Calculated properties

gaseous Pt(CO)2(OH2), name: aquadicarbonylplatinum by binary-encounter-Bethe (BEB) theory on G0W0 levels//ωB97X-D3(BJ) (remark: not checked against measurements) → peak total electron-impact ionization cross section 16.3 Å², electron energy at the peak of the ionization cross section 82 eV
gaseous Si(CF3)3, name: tris(trifluoromethyl)silicon by binary-encounter-Bethe (BEB) theory on G0W0 levels//ωB97X-D3(BJ) (remark: this method missed its lab check) → peak total electron-impact ionization cross section 17.2 Å²
gaseous NbO2Cl, name: chlorodioxoniobium by binary-encounter-Bethe (BEB) theory on G0W0 levels//ωB97X-D3(BJ) (remark: not checked against measurements) → peak total electron-impact ionization cross section 10.9 Å², electron energy at the peak of the ionization cross section 82 eV
gaseous OsS, name: osmium monosulfide by binary-encounter-Bethe (BEB) theory on G0W0 levels//ωB97X-D3(BJ) (remark: not checked against measurements) → peak total electron-impact ionization cross section 10.9 Å², electron energy at the peak of the ionization cross section 60 eV
gaseous ZrF2(OH), name: difluoro(hydroxo)zirconium by binary-encounter-Bethe (BEB) theory on G0W0 levels//ωB97X-D3(BJ) (remark: not checked against measurements) → peak total electron-impact ionization cross section 8.96 Å², electron energy at the peak of the ionization cross section 94 eV
gaseous PbBr, name: lead monobromide by binary-encounter-Bethe (BEB) theory on G0W0 levels//ωB97X-D3(BJ) (remark: this method missed its lab check; too low, as an outer core shell is left out) → peak total electron-impact ionization cross section 9.91 Å²
gaseous LaEt2(NH2), name: amidodiethyllanthanum by binary-encounter-Bethe (BEB) theory on G0W0 levels//ωB97X-D3(BJ) (remark: not checked against measurements) → peak total electron-impact ionization cross section 23.0 Å², electron energy at the peak of the ionization cross section 67 eV
gaseous Sb(NH2)2, name: diamidoantimony by binary-encounter-Bethe (BEB) theory on G0W0 levels//ωB97X-D3(BJ) (remark: this method missed its lab check) → peak total electron-impact ionization cross section 10.9 Å²
gaseous Si(vinyl)F, name: fluoro(vinyl)silicon by binary-encounter-Bethe (BEB) theory on Hartree-Fock orbitals with an ωB97M-V threshold (remark: this method missed its lab check) → peak total electron-impact ionization cross section 8.68 Å²
gaseous CoCl2(thf), name: dichloro(tetrahydrofuran)cobalt by binary-encounter-Bethe (BEB) theory on G0W0 levels//ωB97X-D3(BJ) (remark: not checked against measurements) → peak total electron-impact ionization cross section 21.6 Å², electron energy at the peak of the ionization cross section 82 eV
gaseous SeMeCl, name: chloro(methyl)selenium by binary-encounter-Bethe (BEB) theory on Hartree-Fock orbitals with an ωB97M-V threshold (remark: this method missed its lab check) → peak total electron-impact ionization cross section 10.2 Å²
gaseous Co(CO)2(NO)(OH2), name: aquadicarbonyl(nitrosyl)cobalt by binary-encounter-Bethe (BEB) theory on G0W0 levels//ωB97X-D3(BJ) (remark: not checked against measurements; spin-contaminated) → peak total electron-impact ionization cross section 16.3 Å², electron energy at the peak of the ionization cross section 98 eV